r²SCAN gives germanium-doped, cation-deficient GaN, hexagonal BN-like polymorph with planarity enforced, 6.25% dopant and 2.08% compensating vacancies on cation sites (fully relaxed Ga44Ge3N48 supercell, one special quasi-random structure) (remark: the same calculation in HSE06 missed its lab check) a calculated E_g (counting any defect levels) of 1.6 eV.
DD-PBE0 on r²SCAN+rVV10 geometries predicts that perovskite SrTiO3 with 1 Hf for Ti in 4 formula units ((111) film at -2% biaxial strain, space group P1) (remark: not checked against measurements; for one orientation of the dopants) has a calculated E_g of 3.7 eV.
GGA-PBEsol predicts that cation-deficient rocksalt Al0.75Sc0.25N with 6.25% Ge and 2.08% compensating vacancies on the cation sublattice (fully relaxed Al32Sc12Ge3N48 supercell, one special quasi-random structure) (remark: the same calculation in HSE06 missed its lab check) has a calculated E_g (counting any defect levels) of 1.7 eV.
optB86b-vdW predicts that 5L WS2 (AbA BcB AbA CaC AcA) (stacking order: bottom → top, anions: uppercase) (remark: not checked against measurements) has a calculated E_g of 1.1 eV.
r²SCAN+rVV10 predicts that the zinc-blende phase of AlN in which beryllium substitutes for 4.17% of the cations and oxygen for 4.17% of the anions (fully relaxed Al46Be2N46O2 supercell, one special quasi-random structure) (remark: the same calculation in HSE06 missed its lab check) has a calculated E_g (counting any defect levels) of 3.8 eV.
HSE06 on r²SCAN+rVV10 geometries gives NdAlO3 in the hexagonal 4H structure (relaxed to zero stress, P31c symmetry) (remark: not checked against measurements; the 4H hexagonal cell's phonons weren't tested; 4f levels left out) a calculated E_g of 5.7 eV.
r²SCAN+rVV10 predicts that a 3-layer stack of H-MoTe2 in AbA BcB AbA stacking (stacking order: bottom → top, anions: uppercase) (remark: not checked against measurements) has a calculated E_g of 1.1 eV.
LDA predicts that P21/c HfO2 with 12.5% of the cations replaced by Ti (epitaxially strained to the (001) plane of the polar phase at 0% biaxial strain, in its own lowest-energy orientation, single Hf28Ti4O64 SQS) (remark: not checked against measurements) has a calculated E_g (counting any defect levels) of 3.0 eV.
HSE06 on r²SCAN+rVV10 geometries predicts that wurtzite-structure AlN containing 12.5 at.% zinc and 12.5 at.% hafnium relative to total cations (zero pressure, single Al36Zn6Hf6N48 SQS realization, uniform (no nucleation or domain walls) switching through the layered hexagonal structure) has a calculated E_g (at the transition state) of 2.5 eV.
HSE06 on r²SCAN+rVV10 geometries gives wurtzite-structure GaN containing 25 at.% magnesium and 25 at.% silicon relative to total cations (fully relaxed Ga24Mg12Si12N48 supercell, one special quasi-random structure) (remark: this method missed its lab check) a calculated E_g (counting any defect levels) of 3.2 eV.
HSE06 on r²SCAN+rVV10 geometries gives antipolar orthorhombic Pbca HfO2 with cation fractions of 6.25% yttrium and 6.25% tantalum (fully relaxed Hf28Y2Ta2O64 supercell, one special quasi-random structure) (remark: not checked against measurements) a calculated E_g (counting any defect levels) of 5.4 eV.
HSE06 predicts that tetragonal Hf0.5Zr0.5O2:Lu,Nb (P42/nmc, 12.5% Lu and 12.5% Nb relative to all cations) (fully relaxed Hf12Zr12Lu4Nb4O64 supercell, one special quasi-random structure) (remark: not checked against measurements) has a calculated E_g (counting any defect levels) of 4.9 eV.
HSE06 on r²SCAN+rVV10 geometries gives wurtzite AlN with Mg on 4.17% of the cation sites and Hf on 4.17% of the cation sites (stress-free, one quasi-random Al44Mg2Hf2N48 cell, lowest unconstrained path found for polarization reversal in 48 formula units) a calculated E_g (at the transition state) of 4.8 eV.
GGA-PBEsol predicts that P21/c HfO2 with 6.25% of the cations replaced by Ca, charge-balanced by O vacancies at 3.12% site concentration (epitaxially strained to the (001) plane of the polar phase at 0% biaxial strain, in its own lowest-energy orientation, single Hf30Ca2O62 SQS) (remark: not checked against measurements) has a calculated E_g (counting any defect levels) of 3.6 eV.
r²SCAN+rVV10 predicts that monoclinic (P21/c) Hf0.5Zr0.5O2 with Ge on 3.12% of the cation sites and uncompensated vacancies on 3.12% of the O sites (stress-free, one quasi-random Zr16Hf15GeO62 cell) (remark: not checked against measurements) has a calculated E_g (counting any defect levels) of 2.1 eV.
HSE06 on r²SCAN+rVV10 geometries gives wurtzite ZnO with Mg on 33.3% of the cation sites ((0001) film at +3% biaxial strain, one quasi-random Zn32Mg16O48 cell, uniform polarization reversal through the layered hexagonal structure) a calculated E_g (at the transition state) of 3.5 eV.